According to TPSS, La3NOS2 (C2/m) (remark: doubtful: it includes the strain energy of another functional's geometry) has a heat of formation of -2.42 eV/atom.

At the PBEsol level, Ta₂NbVO₁₀ (No. 8) shows a directionally averaged hole effective mass (harmonic mean) of 3.008 m_e.

According to optPBE-vdW, ordered Ba₀.₅Sr₀.₅Bi₂O₆ (No. 12) (-1.6% (001) biaxial strain) has an effective mass of electrons of 0.42 m_e.

According to PBEsol, SrAuAl₂Ge (No. 107) (at 1 GPa) has a density of states N(E) averaged over approximately EF ± 0.2 eV of 0.248 states/eV per atom.